First-principles data

AgY (space group Pm-3m, #221), (110) facet, 12.7 Å thick film by DFT (PBEsol) => work function 3.38 eV
InGa2Al2Sb5 (space group R3m), (11-20) surface, 8.8 Å film by DFT (PBEsol) => mean distance to the nearest neighbour 2.667 Å, distance between the film's outermost nuclei 7.725 Å, shortest distance between two atoms 2.632 Å
2H-tungsten(IV) telluride (space group P6_3/mmc, #194) by PBE+rVV10L => volume 25.5 Å³ per atom
Hf3Se5S (space group P31m, #157) by revPBE => calculated band gap 0.42 eV
ordered Cs0.25Rb0.75F (space group Pm-3m, #221) by DFT (PBEsol) (remark: doubtful) => hole mass (harmonic mean over directions) 1.579 m_e
PbCdSSe (space group R3m, #160), (11-20) facet, 4.2 Å thick film by r²SCAN+rVV10 => calculated smallest direct gap 1.964 eV
CdZn2O3 (space group R3, #146), N_O (site 2 of 4), doped with 4.17% nitrogen by mBJ => net spin moment of the cell 1 μB, largest spin moment on one atom 0.474 μB
MgZnTe2 (space group P3m1) by PBE0@PBE => calculated band gap 2.71 eV
MgSe, (11-20) film, about 8 Å thick by HSE06 hybrid DFT => calculated band gap 3.86 eV
δ-GaSe (space group P63mc), sheet, 3 layers by r²SCAN+D3(BJ)-ATM => mean electron mass 0.15 electron masses
ordered Zr0.25Ti0.75Si2 (space group Amm2, #38), As_Si (next to 2 Si, 4 Ti and 2 Zr), 1/24 substitution by r2SCAN meta-GGA => substitution energy 0.30 eV
CaCo2P2 (space group I4/mmm), (100) surface, 5.7 Å film by DFT (PBEsol) => mean distance to the nearest neighbour 2.280 Å, distance between the film's outermost nuclei 4.407 Å, shortest distance between two atoms 2.076 Å